{"compound": "V5Ge", "space_group": "Cmmm", "system": "(010) surface, 18.4 Å film", "method": "optB88-vdW", "electronic DOS in a window of about ±0.2 eV centered on the Fermi energy [states/eV per atom]": 1.118}
{"compound": "triclinic indium tin selenide (InSnSe₃)", "space_group": "P1̄", "method": "optPBE-vdW", "electronic DOS in a window of about ±0.2 eV centered on the Fermi energy [states/eV per atom]": 0.263}
{"compound": "rhombohedral Ni-Cu-Al compound Ni₃Cu₃Al₂", "space_group": "R3m", "method": "AM05", "electronic DOS in a window of about ±0.4 eV centered on the Fermi energy [states/eV per atom]": 0.537}
{"compound": "rhombohedral W-Mo-Ru-Ir compound W₃Mo₃RuIr", "space_group": "R3", "system": "Cu_Ir defect, 1/4 substitution", "method": "r²SCAN-L", "remark": "doubtful: it includes the strain energy of another functional's geometry", "energy of substitution [eV]": 1.15}
{"compound": "ZrHgS2", "space_group": "R-3m", "method": "PBEsol", "remark": "doubtful: it relaxed to a cell whose proportions differ from the given one's by over 8%", "lowest optical phonon frequency at Γ (imaginary shown as negative) [cm^-1]": 21.10}
{"compound": "tetragonal Nb-Cu-In compound NbCuIn₂", "space_group": "P4/mmm", "system": "Mo_Nb defect, 1/8 substitution", "method": "PET-OMAD-S (machine-learned potential)", "energy of substitution [eV]": 0.93}
{"compound": "monoclinic cesium aluminum selenide (CsAlSe₂)", "space_group": "C2/c", "system": "(001) surface plane, t_film = 11.1 Å", "method": "LDA", "VBM depth below vacuum [eV]": 5.30}
{"compound": "monoclinic Pb₃Sn₃SeTe₅(110)", "space_group": "P2/m", "system": "t_film = 7.7 Å", "method": "MS2", "VBM depth below vacuum [eV]": 4.84}
{"compound": "hexagonal silver indium antimonide (Ag₆InSb)", "space_group": "P6̄m2", "system": "Cd_Ag defect (site 1 of 2), 1/18 substitution", "method": "SOGGA", "electronic DOS in a window of about ±0.4 eV centered on the Fermi energy [states/eV per atom]": 0.292}
{"compound": "orthorhombic hafnium tungsten molybdenum silicide (HfW₂MoSi₈)", "space_group": "Fmmm", "system": "Ge_Si defect (next to 1 Mo, 5 Si and 4 W), 1/16 substitution", "method": "PET-OMAD-S (machine-learned potential)", "energy of substitution [eV]": 0.62}
{"compound": "TaCo2Ni", "space_group": "I-4m2", "method": "r2SCAN", "cell volume per atom [Å3/atom]": 12.2}
{"compound": "orthorhombic Ta-Ru-Ni compound Ta₅Ru₆Ni", "space_group": "Immm", "method": "SevenNet-l3i5 (machine-learned potential)", "remark": "doubtful: it relaxed to a cell whose proportions differ from the given one's by over 8%", "cell volume per atom [Å3/atom]": 15.5}
{"compound": "Ni5Ga2Si", "space_group": "I4/mmm", "system": "neutral Si-on-Ni antisite (next to 8 Ni and 4 Si), 32-atom cell", "method": "HSE12s", "electronic DOS in a window of about ±0.4 eV centered on the Fermi energy [states/eV per atom]": 0.367}
{"compound": "tetragonal hafnium platinum indium antimonide (Hf₂Pt₂InSb)", "space_group": "I4̄2d", "method": "r2SCAN", "C33 [GPa]": 225.6, "C44 [GPa]": 77.18, "Poisson's ratio (Voigt–Reuss–Hill average)": 0.302, "longitudinal wave velocity of the polycrystalline aggregate [km/s]": 4.346, "transverse sound velocity vt of the polycrystalline aggregate [km/s]": 2.316, "elastic-constant Debye temperature TD [K]": 278.1}
{"compound": "tetragonal Y-Ti-Al compound YTi₂Al₄", "space_group": "I4/mmm", "system": "Nᵢ× defect, supercell size: 28 atoms, reference: pure elements", "method": "r2SCAN", "formation energy E_f [eV]": -1.94}
{"compound": "tetragonal rubidium manganese hydride (Rb₃MnH₅)", "space_group": "I4/mcm", "system": "Cr_Mn defect, 1/4 substitution", "method": "HSE06", "remark": "not the ground state; doubtful", "calculated largest spacing between adjacent energy levels near the Fermi level [eV]": 1.776}
{"compound": "orthorhombic Sc₃Hf₂ZrRu₃Ir₃", "space_group": "Imm2", "method": "r2SCAN", "formation energy from the elements [eV/atom]": -0.98}
{"compound": "LiInS2", "space_group": "Pna21", "system": "neutral Li-on-In antisite, 32-atom cell", "method": "PBEsol+D3(BJ)", "remark": "doubtful: the moment doesn't fit the electron count, so bands are partly filled on this k-mesh", "net spin magnetisation per cell [μB]": 1.878, "maximum atom-resolved spin moment [μB]": 0.239}
{"compound": "LaIrGe2Si", "space_group": "I4mm", "method": "r²SCAN+SOC", "cell volume per atom [Å3/atom]": 19.3}
{"compound": "orthorhombic potassium phosphide (K₂P₃)", "space_group": "Fddd", "system": "Vac_K× defect (10-fold site), simulation box of 40 atoms", "method": "r2SCAN", "average outward movement of the atoms coordinating the defect site [Å]": 0.009, "maximum host-atom displacement [Å]": 0.103}
{"compound": "hexagonal Sc₄C₂SbP", "space_group": "P6̄m2", "method": "PBEsol", "electronic DOS in a window of about ±0.4 eV centered on the Fermi energy [states/eV per atom]": 0.263}
{"compound": "orthorhombic thallium iron bromide (TlFeBr₃)", "space_group": "Pnma", "system": "(010) surface plane, t_film = 7.6 Å", "method": "HISS", "calculated VBM–CBM gap [eV]": 4.21}
{"compound": "tetragonal Pd-Ni compound PdNi₄(110)", "space_group": "I4/m", "system": "t_film = 8.0 Å", "method": "PBEsol+DMFT", "calculated VBM–CBM gap [eV]": 0.00}
{"compound": "cubic gold niobium telluride (Au₃NbTe₄)", "space_group": "P4̄3m", "system": "Mg_Au defect, 1/12 substitution", "method": "optB86b-vdW", "remark": "doubtful: it includes the strain energy of another functional's geometry", "energy of substitution [eV]": -0.29}